First-principles data

With PET-OMat-S (machine-learned potential), we obtain for Mn4Y3Ge4 [#71] a modulus of rigidity (Hill average) of 55.39 GPa, a Young's modulus (Voigt–Reuss–Hill average) of 135.2 GPa, a ν (Hill average) of 0.220, a polycrystalline longitudinal elastic wave velocity v_l of 4.889 km/s, a polycrystalline shear wave velocity of 2.929 km/s and an elastic Debye temperature θ_D of 367.0 K. With GAM, we obtain for Cs2CuBiCl6 [I4/mmm] (on the lattice of Cs2CuAuCl6) a modulus of rigidity (Hill average) of 4.59 GPa, a Young's modulus (Voigt–Reuss–Hill average) of 12.98 GPa, an elastic tensor component C11 of 47.33 GPa, an elastic tensor component C12 of 22.32 GPa and an elastic tensor component C13 of 19.78 GPa. With PET-MAD-S 1.6 (machine-learned potential), we obtain for Ga2In4Sb3As3 [#115] a modulus of rigidity (Hill average) of 26.38 GPa, a Young's modulus (Voigt–Reuss–Hill average) of 67.42 GPa, an elastic tensor component C11 of 88.89 GPa, an elastic tensor component C12 of 22.35 GPa, an elastic tensor component C13 of 38.99 GPa and an elastic tensor component C33 of 77.01 GPa. With MACE-MPA-0 (machine-learned potential), we obtain for Sc6GeTe3Se2 [#12] a modulus of rigidity (Hill average) of 40.46 GPa, a Young's modulus (Voigt–Reuss–Hill average) of 100.0 GPa, a ν (Hill average) of 0.236, a polycrystalline longitudinal elastic wave velocity v_l of 4.719 km/s, a polycrystalline shear wave velocity of 2.774 km/s and an elastic Debye temperature θ_D of 320.8 K. With MACE-MPA-0 (machine-learned potential), we obtain for CaIrCoSi2 [F222] (F222 order) a modulus of rigidity (Hill average) of 62.35 GPa, a Young's modulus (Voigt–Reuss–Hill average) of 158.2 GPa, a highest phonon frequency at q = 0 for the cell used in the calculation of 369.4 cm⁻¹, a configurational energy (I-4m2 ordering taken as zero) of 4.322 meV per atom, a ν (Hill average) of 0.269 and a polycrystalline longitudinal elastic wave velocity v_l of 5.233 km/s. With PET-OMat-S (machine-learned potential), we obtain for Ag3Dy3Si2Ge [#189] a modulus of rigidity (Hill average) of 47.95 GPa, a Young's modulus (Voigt–Reuss–Hill average) of 121.2 GPa, an elastic tensor component C11 of 137.4 GPa, an elastic tensor component C12 of 44.96 GPa, an elastic tensor component C13 of 68.68 GPa and an elastic tensor component C33 of 134.6 GPa. Calculations on Ga2Fe [#123] with MACE-MPA-0 (machine-learned potential) (remark: not the ground state) yield a modulus of rigidity (Hill average) of 66.44 GPa, a Young's modulus (Voigt–Reuss–Hill average) of 167.1 GPa, an elastic tensor component C11 of 228.2 GPa, an elastic tensor component C12 of 13.77 GPa, an elastic tensor component C13 of 77.31 GPa and an elastic tensor component C33 of 261.8 GPa. With SevenNet-0 (machine-learned potential), we obtain for KH3Cu2S2O10 [C2/m] a modulus of rigidity (Hill average) of 22.90 GPa, a Young's modulus (Voigt–Reuss–Hill average) of 57.79 GPa, a ν (Hill average) of 0.262, a polycrystalline longitudinal elastic wave velocity v_l of 4.665 km/s, a polycrystalline shear wave velocity of 2.650 km/s and an elastic Debye temperature θ_D of 392.9 K.